Computed values

r²SCAN+rVV10 run on C6H4Cl5NSTe2 in P-1 finished: shortest C–H bond length = 1.08 Å, shortest C–N bond length = 1.33 Å, nearest-neighbour C–C distance = 1.36 Å, shortest C–S bond length = 1.70 Å, shortest N–Te bond length = 1.96 Å, shortest Te–Cl bond length = 2.38 Å